HfSiO4 (space group I41md) | MACE-MPA-0 (machine-learned potential) | highest zone-center phonon frequency of the computed cell 881.9 cm⁻¹
AlGaAs2 (space group Cm, #8) | MACE-MPA-0+D3(BJ) (machine-learned potential) | highest zone-center phonon frequency of the computed cell 345.8 cm⁻¹
MgSn2GeO4, 2D slab | r2SCAN | highest zone-center phonon frequency of the computed cell 612.2 cm⁻¹
BiSbTe3 (space group P2/m, #10) | PBE+D3(BJ) | highest zone-center phonon frequency of the computed cell 159.5 cm⁻¹ | Bi2Te3–Sb2Te3 mixing energy (R-3m endmembers as reference) 1.710 meV atom⁻¹